{"compound": "CeCoC2 (010) surface", "space_group": "Cc, monoclinic", "system": "5.2 Å film", "method": "DFT-r2SCAN", "γ_surf [J/m2]": 1.5}
{"compound": "Ti2Co2Al (100) surface", "space_group": "P4/mbm, tetragonal", "system": "13.5 Å film", "method": "vdW-DF3-opt2", "electron work function [eV]": 4.0}
{"compound": "Cd3ZnO4", "space_group": "Cmmm", "system": "neutral Zn vacancy, 32-atom cell, from the pure elements", "method": "MACE-MPA-0 (machine-learned potential)", "defect formation energy [eV]": 3.0}
{"compound": "PtGaSi", "space_group": "F-43m", "system": "neutral Si-on-Ga antisite, 48-atom cell", "method": "MS-PBEl", "remark": "doubtful", "N(E) within ~0.4 eV of EF [states/eV per atom]": 0.368}
{"compound": "CsLaTe2", "space_group": "P6_3/mmc, hexagonal", "system": "neutral cesium monovacancy, 32-atom cell, from the pure elements", "method": "DFT-PBEsol", "defect formation energy [eV]": 3.1}
{"compound": "ScZr2Zn6", "system": "(10-10)-oriented slab, about 13 Å thick ({11-20} on the underlying hexagonal axes), with Li for the outermost Zn", "method": "DFT-r2SCAN", "N(E) within ~0.2 eV of EF [states/eV per atom]": 0.938}
{"compound": "Mn4Co3Ni", "space_group": "P4/mmm, tetragonal", "method": "DFT-PBEsol", "formation energy from the elements [eV atom⁻¹]": 0.0}
{"compound": "Sr6SiSn2", "space_group": "P-62m, hexagonal", "method": "DFT-PBEsol", "remark": "without LO-TO splitting", "maximum zone-center phonon frequency (no LO-TO splitting) [cm⁻¹]": 202}
{"compound": "ordered Hf0.75Ti0.25C", "space_group": "C2/m, monoclinic", "system": "zirconium atom occupying a titanium lattice site, 1 in 6", "method": "DFT-HSE06", "remark": "doubtful: it includes the strain energy of another functional's geometry", "energy of substitution [eV]": -0.1}
{"compound": "K2SeSO8", "space_group": "P1", "method": "DFT-HSE06", "remark": "doubtful: it relaxed to a cell whose proportions differ from the given one's by over 8%", "formation energy from the elements [eV atom⁻¹]": -1.3}
{"compound": "Ti4AuC2As (11-20) surface", "space_group": "P-6m2, hexagonal", "system": "7.7 Å film", "method": "DFT-HSE06", "remark": "doubtful: it includes the strain energy of another functional's geometry", "γ_surf [J/m2]": 2.1}
{"compound": "kesterite copper zinc tin sulfide", "method": "GW (G0W0@r2SCAN)", "calculated largest gap near EF [eV]": 0.604, "calculated electronic gap between occupied and empty levels [eV]": 0.604}